First-principles data

According to r²SCAN, tetragonal yttrium nickel zinc germanide (YNiZnGe₂) (I-4m2) has an interband ε2 (0.5 eV) of 1.9, an interband ε2 (0.75 eV) of 25, an interband ε2 (1 eV) of 48, an interband ε2 (1.25 eV) of 29, an interband ε2 (1.5 eV) of 28 and an interband ε2 (2 eV) of 15. According to r²SCAN, tetragonal Ca₂SeS (P4/mmm) has an electron mass (in the ab plane) of 0.41 m_e and an electron mass (along c) of 0.45 m_e. According to r2SCAN+rVV10, CoCrS2 (P-4m2) has a unscreened plasma energy of free electrons of 1.87 eV, a least unscreened plasma energy over polarisations of 0.04 eV, a lowest plasmon of 20.96 eV, a sunlight absorbed by an opaque piece of 65 %, a daylight through a 10 nm film of 42 % and a width of hyperbolic range of 0.02 eV. At the r2SCAN+rVV10 level, monoclinic AuTe₂F (Cm) shows a field gradient Vzz (F) of 12.4 ×10²¹ V/m² and a field gradient's asymmetry (F) of 0.08. According to r2SCAN+rVV10, Sn3GeS4 (Pm) has an electron mass (at 11° from c) of 0.60 m_e and an electron mass (across that direction) of 0.27 m_e. At the r2SCAN+rVV10 shifted to the HSE06 gap level, orthorhombic cerium yttrium selenide (CeYSe₃) (Cmcm) shows a refractive index at 589 nm (along a) of 2.80, a refractive index at 589 nm (along b) of 2.68 and a refractive index at 589 nm (along c) of 2.68. At the r2SCAN shifted to the HSE06 gap level, orthorhombic Ti₃Nd₂O₈Cl₂ (Pbcn) shows a refractive index at 589 nm (along a) of 2.12, a refractive index at 589 nm (along b) of 2.11 and a refractive index at 589 nm (along c) of 2.14. According to r²SCAN, orthorhombic Sr-Sc-Cu compound SrScCu₁₀ (Pmmm) has a mean Bader basin volume (Sr) of 17.3 Å³, a mean Bader basin volume (Sc) of 11.8 Å³ and a mean Bader basin volume (Cu) of 14.7 Å³.